Simulation summary

HfS3Se5Sn3 (No. 156), +1.5% [11-20] uniaxial strain by LDA -> energy relative to the unstrained cell 1.686 meV/atom, uniaxial stress, positive in tension 1.559 GPa
AuInTe2 (No. 1), ε_biax = -0.8% in the (001) plane by r2SCAN -> energy relative to the unstrained cell 0.743 meV/atom, mean in-plane stress, positive in tension -0.454 GPa
F6K3Zn (No. 2), ε_biax = -3% in the (001) plane by HSE06 -> energy relative to the unstrained cell 3.786 meV/atom, mean in-plane stress, positive in tension -1.248 GPa
alpha-selenium(IV) oxide, ε_biax = -2% in the (001) plane by MACE-MPA-0+D3(BJ) (machine-learned potential) -> energy relative to the unstrained cell 2.737 meV/atom, mean in-plane stress, positive in tension -1.592 GPa
Mo2SSe7W2 (No. 8), -0.5% [001] uniaxial strain by PET-MAD-S 1.6+D3(BJ) (machine-learned potential) -> energy relative to the unstrained cell 0.266 meV/atom, uniaxial stress, positive in tension -0.859 GPa
ThTeF2 (Pmmn), -2.4% uniaxial strain along [001] by PET-OMat-S (machine-learned potential) -> energy relative to the unstrained cell 2.450 meV/atom, uniaxial stress, positive in tension -1.716 GPa
In2AlP2As (I-4m2), +1.6% biaxial strain in the (001) plane by LDA -> energy relative to the unstrained cell 3.660 meV/atom, mean in-plane stress, positive in tension 1.485 GPa
Li2Rb2SeTe (No. 74), +2% uniaxial deformation along [001], cell otherwise fixed by PBEsol -> energy relative to the unstrained cell 0.991 meV/atom, uniaxial stress, positive in tension 0.532 GPa
stannite Cu2HgS4Sn, +1% [110] uniaxial strain by PET-OMat-S (machine-learned potential) -> energy relative to the unstrained cell 0.410 meV/atom, uniaxial stress, positive in tension 0.617 GPa
GaAl4P2As3 (I-4m2), -1.5% uniaxial strain along [110] by PET-OMat-S (machine-learned potential) -> energy relative to the unstrained cell 1.127 meV/atom, uniaxial stress, positive in tension -1.094 GPa
Pt2S2Se4Zr (No. 156), [11-20]–[1-100] shear strain: +1.5% by vdW-DF2 -> energy relative to the unstrained cell 0.762 meV/atom, shear stress 0.649 GPa
BBaFO3Zn (No. 174), biaxially strained by +3% in the (11-20) plane, cell otherwise fixed by PBEsol -> energy relative to the unstrained cell 13.53 meV/atom, mean in-plane stress, positive in tension 4.945 GPa
AlIn2N3 (No. 164), ε_biax = -2.4% in the (0001) plane by SG4 -> energy relative to the unstrained cell 19.76 meV/atom, mean in-plane stress, positive in tension -12.14 GPa
Al5AsSb4 (No. 160), [0001]–[11-20] shear strain: +0.75% by r2SCAN -> energy relative to the unstrained cell 0.149 meV/atom, shear stress 0.227 GPa
RuTa5 (No. 12), +1.5% [010] uniaxial strain by PET-OMat-S (machine-learned potential) -> energy relative to the unstrained cell 2.252 meV/atom, uniaxial stress, positive in tension 2.746 GPa
chalcopyrite cadmium tin arsenide, +1% [110] uniaxial strain by HISS (remark: doubtful: the k-mesh, or the interpolation on it, may be too coarse) -> energy relative to the unstrained cell 0.863 meV/atom, uniaxial stress, positive in tension 0.969 GPa
HfSiO4 (I41/amd), +1% biaxial strain in the (110) plane by r2SCAN -> energy relative to the unstrained cell 2.340 meV/atom, mean in-plane stress, positive in tension 3.455 GPa
AlGa3N4 (No. 38), +3% uniaxial deformation along [001], cell otherwise fixed by PBEsol -> energy relative to the unstrained cell 8.273 meV/atom, uniaxial stress, positive in tension 8.029 GPa
sulphur (S) (No. 154), -0.75% [0001] uniaxial strain by LDA (remark: doubtful: it relaxed to a cell whose proportions differ from the given one's by over 8%) -> energy relative to the unstrained cell 0.509 meV/atom, uniaxial stress, positive in tension -1.034 GPa
AlAsGa2P2 (No. 119), ε_biax = -2.25% in the (001) plane by r2SCAN+D3(BJ) -> energy relative to the unstrained cell 9.777 meV/atom, mean in-plane stress, positive in tension -3.387 GPa
InO4W (No. 65), ε_biax = +2% in the (001) plane by HSE06 -> energy relative to the unstrained cell 10.09 meV/atom, mean in-plane stress, positive in tension 6.735 GPa
rhombohedral bismuth triselenide, +2.4% [11-20] uniaxial strain by optB88-vdW -> energy relative to the unstrained cell 2.919 meV/atom, uniaxial stress, positive in tension 1.337 GPa
AlInMgSe4 (No. 82), ε_biax = +0.5% in the (110) plane by r2SCAN -> energy relative to the unstrained cell 0.280 meV/atom, mean in-plane stress, positive in tension 0.328 GPa
I3Rb2Tl (No. 71), ε_biax = -1.5% in the (001) plane by PET-OMat-S (machine-learned potential) -> energy relative to the unstrained cell 1.277 meV/atom, mean in-plane stress, positive in tension -0.280 GPa
ferroelectric LiTaO3 (R3c), +0.8% biaxial strain in the (10-10) plane by PET-MAD-S 1.6 (machine-learned potential) -> energy relative to the unstrained cell 1.161 meV/atom, mean in-plane stress, positive in tension 2.240 GPa
zirconium trisulfide (ZrS3) (No. 11), +3% [010] uniaxial strain by rVV10 -> energy relative to the unstrained cell 7.518 meV/atom, uniaxial stress, positive in tension 3.693 GPa
Al2B2GaP5 (No. 8), +1.5% [010] uniaxial strain by PET-OMAD-S (machine-learned potential) -> energy relative to the unstrained cell 1.760 meV/atom, uniaxial stress, positive in tension 2.265 GPa
As5Ga2In3 (No. 160), ε_biax = +1.5% in the (0001) plane by LDA -> energy relative to the unstrained cell 4.549 meV/atom, mean in-plane stress, positive in tension 1.858 GPa
SeTeZn2 (No. 115), +1.5% uniaxial deformation along [001], cell otherwise fixed by r2SCAN -> energy relative to the unstrained cell 1.318 meV/atom, uniaxial stress, positive in tension 1.157 GPa
AlN2Sc (No. 123), ε_biax = +1.6% in the (001) plane by PET-MAD-S 1.6 (machine-learned potential) -> energy relative to the unstrained cell 6.850 meV/atom, mean in-plane stress, positive in tension 6.602 GPa
CuGe2MnY (No. 119), -1.5% [110] uniaxial strain by MACE-MPA-0 (machine-learned potential) -> energy relative to the unstrained cell 1.621 meV/atom, uniaxial stress, positive in tension -2.004 GPa
Al5As2InN4 (No. 146), ε_biax = +0.8% in the (0001) plane by PET-OMAD-S (machine-learned potential) -> energy relative to the unstrained cell 1.358 meV/atom, mean in-plane stress, positive in tension 1.711 GPa